Li3Fe3PdO8 (R-3m) was studied in PET-OMat-S (machine-learned potential), where its Hill shear modulus equals 50.65 GPa, its E_Hill equals 130.1 GPa, its single-crystal elastic constant C11 equals 253.9 GPa, its single-crystal elastic constant C12 equals 76.68 GPa, its single-crystal elastic constant C13 equals 37.75 GPa and its single-crystal elastic constant C33 equals 140.8 GPa.